Simulation summary

- MoRu3Si2 (space group P4/mmm): DFT (PBEsol) density of states within about 0.4 eV of the Fermi level 0.458 states/eV per atom
- TiMo3W2PtAl (space group Pm): DFT (PBEsol) density of states within about 0.4 eV of the Fermi level 0.915 states/eV per atom, shear modulus (Hill average) 108.8 GPa, Young's modulus (Hill average) 285.2 GPa, highest zone-centre vibration of the computed cell 345.4 cm⁻¹, energy of mixing from TiMo5PtAl and TiW5PtAl in the Pmm2 structure 4.130 meV/atom, Poisson's ratio (Hill average) 0.311